compound	method	remark	barrier to pass through the sheet from where it lands (from above) [eV]	barrier to pass through the sheet from where it lands (from below) [eV]
one Mo atom on free-standing monolayer 1H-WS2 with one S vacancy in the upper face	RPBE on r²SCAN+rVV10 geometries	not checked against measurements; from below, a trap on the path costs more to leave; assumes that the spin changes freely	5.00	2.61